compound & symmetry & system & functional & remark & lowest stable charge state [e] \\
\hline
monoclinic HfO2 & No. 14 & Zr–Ca defect pair (Zr_Hf–Ca_Hf) & HSE06 hybrid DFT & shallow levels aren't counted & -2 \\
monoclinic ZrO2 & No. 14 & O–Nb defect pair (O_i–Nb_Zr) & HSE06 hybrid DFT & Nb_Zr–O_i(-3) is lower with its parts further apart; the host may rearrange around Nb_Zr–O_i(-3); shallow levels aren't counted & -3 \\
wurtzite AlN & No. 186 & vacancy–Ca defect pair (v_Al–Ca_Al) & HSE06 hybrid DFT & Ca_Al–v_Al(-4) may not be converged; Ca_Al–v_Al can rearrange into a lower defect; shallow levels aren't counted & -4 \\
sapphire (Al2O3) & - & vacancy–C defect pair (v_O–C_Al) & HSE06 hybrid DFT & C_Al–v_O(-4) can rearrange into a lower defect; C_Al–v_O(-4) may not be converged; C_Al–v_O can rearrange into a lower defect; the host may rearrange around C_Al–v_O(-4); shallow levels aren't counted & -4 \\
ordered Hf0.5Zr0.5O2 & No. 7 & Y–Al defect pair (Y_Hf–Al_Hf), an ordered alloy & HSE06 hybrid DFT & shallow levels aren't counted & -2 \\
α-quartz SiO2 & - & Na–Mg defect pair (Na_i–Mg_Si) & HSE06 hybrid DFT & shallow levels aren't counted & -1 \\
beta-Si3N4 & - & O–vacancy defect pair (O_i–v_Si) & HSE06 hybrid DFT & the host may rearrange around v_Si–O_i(-6); v_Si–O_i(-6) may not be converged; v_Si–O_i can rearrange into a lower defect; shallow levels aren't counted & -6 \\
β-Ga2O3 & No. 12 & O–Al defect pair (O_i–Al_Ga) & HSE06 hybrid DFT & shallow levels aren't counted & -2 \\